Simulation summary

According to DFT-PBEsol, tetragonal aluminum tantalate (AlTaO$_{4}$) in P$\bar{4}$m2 (remark: doubtful) has a directional harmonic mean hole mass ⟨1/m$_{h}$*⟩⁻¹ of 1.002 m_e.
According to DFT-PBEsol, trigonal WMo$_{3}$S$_{7}$Se in P3m1 (-1% equibiaxial strain in (0001)) has an electron effective mass of 0.60 m_e.
At the PBE0@PBE level, trigonal GaBiO$_{4}$ in P3$_{1}$21 shows a calculated minimum vertical band gap of 3.114 eV.
According to DFT (LDA), rhombohedral GeBi$_{2}$S$_{4}$ in R$\bar{3}$m has a DOS within ~0.2 eV of E$_{F}$ of 0.455 states/eV per atom.
According to DFT-PBE, rhombohedral Cu$_{4}$SnSb$_{10}$ in R3m has a volume of 32.8 Å³/atom.
According to DFT-PBEsol, monoclinic Ge$_{3}$Sn$_{2}$SiN$_{8}$ in Pm (uniaxial strain ∥ [100]: +1%) (remark: doubtful) has a directional harmonic mean hole mass ⟨1/m$_{h}$*⟩⁻¹ of 3.354 m_e.
According to PET-OMat-S (machine-learned potential), cubic MnFeCoSn in F$\bar{4}$3m has a longitudinal sound velocity v$_{l}$ (polycrystalline) of 5.323 km/s, a shear sound speed (polycrystalline) of 2.797 km/s and a Debye temperature from elastic constants of 393.6 K.
At the DFT (LDA) level, Hg2GeSe4 in I-4 (on the lattice of Hg2SnSe4) shows a ⟨d$_{NN}$⟩ of 2.470 Å and an avg. NN distance at the Ge site (4 neighbors) of 2.390 Å.
At the DFT-r2SCAN level, tetragonal AgCuIn$_{4}$ in I422 shows a unit-cell edge length a of 6.834 Å, a c-axis length of 5.380 Å, a calculated density of 8.335 g/cm3, a ⟨d$_{NN}$⟩ of 2.833 Å, a shortest Cu–neighbor distance in the first coordination shell of 2.690 Å and a distance from Cu to its farthest first-shell neighbor of 2.905 Å.
According to CHGNet 0.3.0 (machine-learned potential), trigonal HfTiNb$_{2}$C$_{2}$N$_{2}$ in P3m1 has a volume of 11.1 Å³/atom.
According to DFT-PBEsol, trigonal Co$_{3}$Ni$_{4}$Cu in P3m1 (-3% equibiaxial strain in (10$\bar{1}$0)) has a volume of 10.1 Å³/atom.
At the DFT-PBEsol level, Hg2STe in P3m1 (-0.5% biaxial strain in the (0001) plane) shows a unit-cell edge length a of 4.359 Å, a c-axis length of 7.240 Å, a calculated density of 7.817 g/cm3, a ⟨d$_{NN}$⟩ of 2.614 Å, a shortest Te–neighbor distance in the first coordination shell of 2.771 Å and a distance from Te to its farthest first-shell neighbor of 2.816 Å.
According to DFT-PBE, tetragonal Sc$_{3}$Ta$_{2}$N$_{3}$O$_{4}$ in I$\bar{4}$m2 has a DOS within ~0.4 eV of E$_{F}$ of 0.413 states/eV per atom.
At the DFT-PBE level, trigonal Ga$_{2}$AlSb$_{3}$ in P3m1 (-1.6% equibiaxial strain in (0001)) shows a unit-cell edge length a of 4.313 Å, a c-axis length of 21.81 Å, a calculated density of 5.026 g/cm3, a ⟨d$_{NN}$⟩ of 2.661 Å, a shortest Sb–neighbor distance in the first coordination shell of 2.659 Å and a distance from Sb to its farthest first-shell neighbor of 2.702 Å.
At the DFT-HSE06 level, trigonal zirconium diselenide (ZrSe$_{2}$) in P$\bar{3}$m1 shows a calculated energy band gap of 0.63 eV. As measured, it has an optical gap of 1.2 eV (C6 (CdI2 type), 298 K).
According to DFT-PBEsol, monoclinic W$_{2}$MoGe$_{2}$Si$_{4}$ in Cm has a heat of formation of -0.32 eV per atom.
According to PBE+D3(BJ), rhombohedral AlIn$_{2}$GaO$_{6}$ in R3 (-1.5% equibiaxial strain in (0001)) has a total energy per atom referenced to zero strain of 6.499 meV/atom and an average in-plane normal stress (+ tensile, − compressive) of -6.049 GPa.
At the DFT-PBE level, orthorhombic ordered Sn$_{0.125}$Ge$_{0.875}$ in Pmm2 (+1.6% equibiaxial strain in (001)) shows a volume of 26.0 Å³/atom.
At the DFT-PBEsol level, tetragonal TiVO$_{4}$ in P$\bar{4}$2$_{1}$m shows a unit-cell edge length a of 4.558 Å, a c-axis length of 5.764 Å, a calculated density of 4.514 g/cm3, a ⟨d$_{NN}$⟩ of 1.893 Å, a shortest V–neighbor distance in the first coordination shell of 1.868 Å and a distance from V to its farthest first-shell neighbor of 1.936 Å.
At the DFT (LDA) level, trigonal AgCu$_{2}$Sb in P3m1 (uniaxial strain ∥ [11$\bar{2}$0]: +0.75%) shows a DOS within ~0.4 eV of E$_{F}$ of 0.359 states/eV per atom.
At the WC level, tetragonal MnFe$_{2}$Pd$_{3}$ in P4/mmm ([001]–[100] shear strain: +4.5%) shows a DOS within ~0.2 eV of E$_{F}$ of 0.730 states/eV per atom, a near-E$_{F}$ spin polarization of -60.53 % and a maximum local spin moment of 3.814 μB.
According to DFT-PBEsol, monoclinic GeSiN$_{2}$O in Cm (-1% equibiaxial strain in (001)) has a volume of 12.6 Å³/atom.
According to DFT-PBEsol, YSc2In2N5 in Immm (-2% biaxial strain in the (100) plane) has a distance from N to its farthest first-shell neighbor of 2.332 Å and an out-of-plane strain ε$_{⊥}$ for the (100) orientation of 1.136 %.
At the DFT-PBE level, hexagonal tungsten carbide (WC) in P6$_{3}$mc (+2.4% equibiaxial strain in (0001)) shows a DOS within ~0.2 eV of E$_{F}$ of 0.477 states/eV per atom, a total energy per atom referenced to zero strain of 24.55 meV/atom and an average in-plane normal stress (+ tensile, − compressive) of 12.99 GPa.
According to DFT-PBEsol, monoclinic ordered Ge$_{1.5}$Si$_{1.5}$N$_{4}$ in C2 (uniaxial strain ∥ [001]: -3%) has an electron effective mass of 0.41 m_e.
According to PET-MAD-S 1.6 (machine-learned potential), an isolated sheet of WSnS$_{4}$ has a heat of formation of -0.38 eV per atom.
According to GW (G0W0@PBE), 2H-tungsten diselenide in P6$_{3}$/mmc has a calculated energy band gap of 1.23 eV. As measured, WSe2 (P63/mmc) has a band gap of 1.2 eV (2H, bulk, indirect).
At the DFT-PBEsol level, monoclinic SnGe$_{3}$Se$_{2}$Te$_{2}$ in C2/m shows a volume of 24.7 Å³/atom.
At the EAM (force field) level, orthorhombic Fe$_{5}$Ni in Cmmm (uniaxial strain ∥ [100]: +0.5%) shows a volume of 11.5 Å³/atom.
According to DFT-PBE, rhombohedral scandium aluminate (ScAlO$_{3}$) in R32 has an electron effective mass of 1.83 m_e.
At the rigid-ion Morse (force field) level, wadsleyite (magnesium orthosilicate) (uniaxial strain ∥ [001]: -0.5%) shows a total energy per atom referenced to zero strain of 0.136 meV/atom and a tension-positive uniaxial stress of -0.891 GPa.
According to mBJ, A-type yttria (using the Gd$_{2}$O$_{3}$ cell parameters) has a calculated minimum vertical band gap of 6.034 eV. Experimentally, unstrained Y2O3 (cubic, Ia-3) has a band gap of 5.6 eV.